First-principles data

Calculations on the band of the antisymmetric Si-H stretch of SiH2 bonded to I and O (one mode per cell) at the reacting site before the step O-SiH2I* + H2O → O-SiH2(OH)* + HI (earlier: SiH2I2 binds at O-H and loses I as HI) on α-cristobalite SiO₂(101) slab bearing 4.9 single silanols (≡Si-OH) per square nanometer of surface (simulation cell of 1.6 nm²) with r2SCAN+rVV10 (remark: not checked against measurements) yield a per-cell infrared absorption intensity for light polarized normal to the surface of 11 km/mol. Calculations on the reaction SiMe2(NMe2)2 → SiMe2(NMe2)* + NMe2* (SiMe2(NMe2)2 = bis(dimethylamino)dimethylsilane) on amorphous WO3 with 4.1 OH per nm² (a model of tungsten's native oxide) (1.46 nm² cell, gas at 10 Pa) with transition-state theory on ωB97M-V//r2SCAN+rVV10 (remark: r2SCAN+rVV10 missed its lab check on sticking probabilities; one patch of a glass that a learned potential made; with estimated vibrations) yield a decadic logarithm of the rate coefficient in s⁻¹ for reaction out of the adsorbed state at 250 °C of 6.5. With ωB97X-D3(BJ), we obtain for the homogeneous gas reaction MoCl₅ + CH₃ → MoCl₄ + CH₃Cl (abstraction route) a charge on Mo in the first product from Hirshfeld population analysis of 0.61 e, a d(C–Cl) of the new bond in the second product of 1.77 Å, a Mayer bond index for the C-Cl bond formed in the second product of 0.97 and a charge on the carbon centre in the second product by Hirshfeld partitioning of -0.08 e. With harmonic transition-state theory on r2SCAN+rVV10//rev-vdW-DF2, we obtain for the reaction Cu(CF3C(O)CC(CF3)O)(vtms)* → Cu(vtms)* + CF3C(O)CC(CF3)O* on Al-terminated θ-CuAl2(001) (vtms: vinyltrimethylsilane, SiC5H12) (remark: the same calculation in rev-vdW-DF2 missed its lab check on barriers) a base-10 logarithm of the forward reaction rate constant in s⁻¹ at 200 °C of 5.9, a base-10 logarithm of the forward reaction rate constant in s⁻¹ at 300 °C of 7.3, a base-10 logarithm of the forward reaction rate constant in s⁻¹ at 400 °C of 8.3 and a log10 of the site-normalized backward rate constant in s⁻¹ at unit coverages, 300 °C of 1.9. With r²SCAN, we obtain for a native Si interstitial in β-Si₃N₄ (P6₃/m) (M_tot = 1 μ_B at q = -3, M_tot = 0 μ_B at q = -4, metastable state at q = -4) (remark: an unsure charge correction; such energies were too low in their lab check) an E_opt (vertical), electron photoionization to the conduction band from charge -4 of 0.66 eV and an E_em for hole capture at q = -4 (vertical, if radiative) of 4.33 eV. With r2SCAN (VASP), we obtain for interstitial O at the coherent twin boundary on (111) in Si (Fd-3m) (charge 0) (remark: not checked against measurements) a segregation energy for the most stable site in the planar fault, with negative values meaning binding of -0.016 eV. With HSE, we obtain for an O interstitial defect in cubic GaP (in the q = -2 charge state) an O-Ga bond length (4 nearest Ga atoms) of 2.05 Å, a spring constant along the O–Ga axis for each of the 4 nearest Ga atoms of 2.6 eV/Å², an O-P bond length (6 nearest P atoms) of 2.87 Å and a spring constant along the O–P axis for each of the 6 nearest P atoms of 3.0 eV/Å². With r²SCAN, we obtain for an O vacancy (charge +1; the missing O was bonded to 1 In and 2 Ga; nearest metals In at 1.7 Å, Ga at 2.0 Å, Ga at 2.0 Å, Ga at 3.6 Å and Ga at 3.8 Å) in amorphous In-Ga-Zn oxide (In:Ga:Zn = 1:2:1) (remark: not checked against measurements; a learned potential made the glass; this form is never the stable one in HSE06) a standard deviation of the full EPR spectrum due to In, Ga and H hyperfine splittings of 596.8 mT, an RMS field spread σ_B of the whole In, Ga and H EPR hyperfine pattern about its center of gravity (largest single-nucleus contribution excluded) of 10.8 mT and a spin participation number divided by the number of atoms in the cell (N ≈ 170) of 0.028. With r2SCAN with spin–orbit coupling + Boltzmann transport with a constant mean free path, we obtain for hexagonal Li2 Pt1 (P6/mmm) (geometry optimized at the r²SCAN level) (remark: the same calculation in r2SCAN missed its lab check; the lattice has imaginary phonons at 295 K in one or more functionals; a component's sign depends on the scattering that is assumed; so anisotropic that a polycrystal's value can lie far from the mean) an ordinary R_H (B ∥ a, B → 0, 295 K) of -2.14 ×10⁻¹⁰ m³/C, an initial slope dρ_H/dB of the ordinary Hall resistivity at 295 K for B ∥ c (negative if electron-like) of -4.13 ×10⁻¹⁰ m³/C and an ordinary ⟨R_H⟩ (295 K, B → 0, orientation average) of -2.80 ×10⁻¹⁰ m³/C. Calculations on MoOCl₄* dissociation into MoOCl₃* and Cl* on the Si-terminated (112) surface of tetragonal MoSi₂ with 12.1 preadsorbed O atoms per nm² (A = 1.24 nm²) with r2SCAN+rVV10//rev-vdW-DF2 (remark: this method puts whole depositions too far uphill; the surface itself rearranges; an adsorbed state may be short-lived; it may split as it lands; the layer has a lower arrangement that the search missed; may include a further rebuilding of the surface; the products may have a lower form, or attract) yield a reaction energy for separately adsorbed reactants and products of 0.71 eV. Calculations on N₂H₄ adsorbed on W(110)-(2×1)-O with 0.5 ML O in threefold hollows (non-dissociative adsorption, θ = 0.88 nm⁻²) with rev-vdW-DF2 yield a shortest bond from adsorbate N to surface W of 2.29 Å. With scalar-relativistic Hartree-Fock, we obtain for a neutral Mn atom interacting with a neutral Pt atom in vacuum (head-on approach along the lowest potential curve found, at the stated c.m. energy) (remark: not checked against measurements; lacks spin-orbit coupling, which matters here) a turning-point distance for a collision energy of 3 eV of 1.885 Å, a turning-point distance for a collision energy of 10 eV of 1.641 Å, a turning-point distance for a collision energy of 30 eV of 1.378 Å and a turning-point distance for a collision energy of 100 eV of 1.090 Å. With PBE0-D3(BJ)/SMD//B3LYP-D4, we obtain for borosilicate glass B-O scission by H₃PO₄ (aqueous, cluster model BF₂-OSi(OH)₃) (extra explicit waters: 3, etchant: 1 M, mechanism: associative) (remark: this method missed its lab check; the change with temperature is unreliable; rough, as its top isn't a saddle) a log10 of the Eyring rate constant per bond (s⁻¹) at 80 °C and 1 M etchant of 2.3 and a log10 of the Eyring rate constant per bond (s⁻¹) at 160 °C and 1 M etchant of 4.4. Calculations on Si on the Hf sublattice at the 180° domain boundary on (110) in polar orthorhombic Hf₀.₅Zr₀.₅O₂ (Pca2_1, No. 29) (with the tetragonal pattern reversed and the polar layers in register, cations ordered in planes that alternate along c, charge 0, defect at (0.5, 0.5, 0) of the non-polar parent's cell, one defect per 74 Å² of wall, wall moving with oxygen crossing the cation plane) with HSE06 on r2SCAN+rVV10 geometries (remark: not checked against measurements; depends on the cell's width; a well on the path isn't counted) yield a ΔE‡ of the domain-wall step through the defect, easier direction of 0.458 eV, a domain-wall step barrier through the defect, harder direction of 0.768 eV, an overall energy barrier for the domain wall to pass the defect, easier direction of 0.740 eV and an overall activation energy for the domain wall to cross the defect, harder direction of 1.145 eV. Calculations on theta-CuGa2 (P4/mmm) (r2SCAN structure) with HSE06 + Boltzmann transport with a constant mean free path (remark: the same calculation in r2SCAN missed its lab check; a component's sign depends on the scattering that is assumed) yield an ordinary R_H (B ∥ a, B → 0, 295 K) of -0.494 ×10⁻¹⁰ m³/C, an initial slope dρ_H/dB of the ordinary Hall resistivity at 295 K for B ∥ c (negative if electron-like) of 0.674 ×10⁻¹⁰ m³/C and an ordinary ⟨R_H⟩ (295 K, B → 0, orientation average) of -0.104 ×10⁻¹⁰ m³/C. Calculations on K on B's site in h-BN (P63/mmc) with r2SCAN+rVV10 with HSE06 band edges (remark: a further charge may be stable) yield a max. stable charge state q of 0.00 e and a minimum stable charge q_min of -2 e.